Task: estimate the HISS result for an N vacancy near the interface of Al2O3 on Al0.25Ga0.75N(0001) (4.0 Å into the Al0.25Ga0.75N from interface 1, the Ga face, (0001), of Al0.25Ga0.75N against Al2O3, at a site bonded to 2 Al + 2 Ga, Fermi level at the VBM of Al0.25Ga0.75N, against N2 molecules) (remark: one site in one model; not checked against measurements).
Answer: E_form(q = +3) -0.42 eV, E_form(q = +2) 0.62 eV, E_form(q = +1) 1.67 eV, E_form(q = 0) 5.53 eV and E_form(q = -1) 9.65 eV

Q: What does HSE06 give for a single F-for-O substitution in an amorphous InGaZnO4 model obtained by cooling at 3 K ps⁻¹ (on the oxygen site formerly bound to zinc at 2.02 and 2.10 Å and to indium at 2.07 and 2.12 Å) (remark: a learned potential made the glass; not checked against measurements; one site in one model)?
A: The ΔE_rxn of O vacancy filling (½F2 reference, charge 0 → +1, EF = EC, negative when favored) is -4.01 eV and the ΔE_rxn of O vacancy filling (½F2 reference, charge +2 → +1, EF = EC, negative when favored) is -4.44 eV.

Task: estimate the DD-PBE0 on HSE06 geometries result for Cu substituting for Hf (Cu_Hf) in Hf1 O4 Zr1 in Pc, monoclinic (polar orthorhombic phase, Hf and Zr in alternate (001) planes, charge -2, spin 1/2, about C1 symmetry, nucleus: Cu with 5 O at 1.99 to 2.21 Å, part of the defect and with the most spin) (remark: transition-metal guests' couplings missed their lab check; much of the isotropic part may be the PAW potential's error; the orbital term is left out, and may be large).
Answer: isotropic ⁶³Cu HFCC -281 MHz

Q: What does r²SCAN+rVV10 give for a 5-atom copper nucleus on the clean AlN(10-10) surface (not reacted with the substrate) (remark: this method missed its lab check)?
A: The energy of the heaped or upright form less the flat-lying form is 0.31 eV.

Task: estimate the RPBE result for Ag at the Σ5 (310)[001] symmetric tilt grain boundary in fcc Rh (one solute atom per 0.91 nm²) (remark: the same calculation in r2SCAN missed its lab check).
Answer: segregation energy at the most stable site, relative to a substitutional site in bulk Rh (negative = favorable segregation) -0.71 eV

Task: estimate the ωB97M-V//ωB97X-D3(BJ) result for the gas-phase dissociative ionization e⁻ + AsH2(SH) → AsH2⁺ + SH + 2 e⁻ (remark: not checked against measurements).
Answer: 0 K thermochemical threshold energy 11.85 eV

Task: estimate the one-shot HSE06 on r²SCAN+rVV10 orbitals and geometries result for a Pca2_1 HfO2 (100) slab in vacuum (6 cation layers) (1 × 2 surface unit cell, both faces bare, polar direction [001]) (remark: this method missed its lab check; the k-mesh can miss a band edge).
Answer: ionization energy from the bulk VBM averaged over both surfaces 8.79 eV

Task: estimate the GGA-PBEsol result for the Σ21 (4-21)[11-2] symmetric tilt grain boundary in rock-salt MgO (remark: not checked against measurements).
Answer: separation energy 2.11 J m-2

Q: What does GGA-PBEsol give for layered hexagonal Al0.67Sc0.33N alloyed with La (8.33% of the cation sublattice), flat layers imposed (in-plane lattice fixed to that of wurtzite (0001) at +1% biaxial strain, one Al28Sc16La4N48 special quasirandom structure) (remark: not checked against measurements)?
A: The lattice parameter a is 3.367 angstrom and the cell parameter c is 4.599 angstrom.

Task: estimate the LDA result for zinc blende GaN with Ca on 16.7% of the cation sites and Ti on 16.7% of the cation sites (stress-free, one quasi-random Ga32Ca8Ti8N48 cell) (remark: not checked against measurements).
Answer: lattice parameter a 4.584 angstrom

Q: What does harmonic transition-state theory on optB88-vdW//rev-vdW-DF2 give for the conversion of adsorbed Mo(OH)Cl4 and adsorbed hydrogen into adsorbed MoCl4 and adsorbed H2O on Mo(321) (remark: the same calculation in rev-vdW-DF2 missed its lab check on barriers; only an estimate, as no saddle converged)?
A: The log10 of the forward reaction rate per site in s⁻¹ at unit coverages and 200 °C is 4.8, the log10 of the forward reaction rate per site in s⁻¹ at unit coverages and 300 °C is 6.7 and the log10 of the forward reaction rate per site in s⁻¹ at unit coverages and 400 °C is 8.0.

Q: What does optB88-vdW//r²SCAN+rVV10 give for the reaction O-H* + HfCl4 → O-HfCl3* + HCl at a full inhibitor layer of acetylacetone (enol) (bound by Hacac + OH* → C5H7O2* + H2O; 2.5 per nm²) on disordered RuO2 layer on Ru(0001), with 3.8 OH per nm² (a model of ruthenium's native oxide) (1.57 nm² periodic slab model) (remark: not checked against measurements; its electronic state is in doubt; one patch of a glass that a learned potential made)?
A: The reaction energy from the separated reactants to the separated products is -1.41 eV.

Task: estimate the rev-vdW-DF2 result for H2O(ads) → OH(ads) + H(ads) on MoSi2(112) (tetragonal, Si termination, O precoverage 12.1 nm⁻²) (periodic surface cell of 1.24 square nanometres) (remark: this method missed its lab check on clean surfaces' barriers; the layer has a lower arrangement that the search missed; the surface itself rearranges; may include a further rebuilding of the surface).
Answer: transition-state energy relative to that on the clean surface, both referenced to the gas phase -0.52 eV

Task: estimate the LAK on r²SCAN geometries result for an O atom (bonded to 1 In and 2 Ga at 1.86 to 2.15 Å) in amorphous In-Ga-Zn oxide (In:Ga:Zn = 1:3:2) (defect-free, quenched sample 1) (remark: such values missed their lab check; a learned potential made the glass).
Answer: ¹⁷O QCC (C_Q) 5.43 MHz

Q: What does transition-state theory on ωB97M-V//PBE0-D3(BJ) give for the gas-phase reaction SiH2(NEt2)2 → Si(NEt2)2 + H2 (remark: not checked against measurements)?
A: The log10(k∞/s⁻¹) at 200 °C is -19.9, the log10(k∞/s⁻¹) at 300 °C is -14.1 and the log10(k∞/s⁻¹) at 400 °C is -10.0.

Task: estimate the PBEsol on HSE06 geometries result for the Al–vacancy pair (Al_Si–Vac_Si) in Si (charge -1, spin 1, about D3d symmetry, nucleus: Al with 6 Si at 2.74 to 2.76 Å, part of the defect, 2.74 Å from the atom with the most spin) (remark: the ground state is unsure).
Answer: ²⁷Al nuclear quadrupole coupling constant (NQCC) 1.89 MHz and spin density integrated over the atom's Voronoi cell 0.059 electrons